Al3PAs2 [Cmc21], +1.5% uniaxial strain along [010] / DFT-PBEsol / harmonic mean of the directional hole effective masses 0.336 m₀ / E(ε) − E(0) 1.700 meV per atom / uniaxial stress (+ tensile, − compressive) 1.659 GPa
Mo2SSe3, sheet / optB86b-vdW / harmonic mean of the directional hole effective masses 0.625 m₀
SnGeN2 [Ima2], -0.5% biaxial strain in the (001) plane / PBE+D3 / harmonic mean of the directional hole effective masses 0.618 m₀
Ge8SSe3Te4 [Pm], +2.4% uniaxial strain along [010] / DFT (LDA) / harmonic mean of the directional hole effective masses 0.325 m₀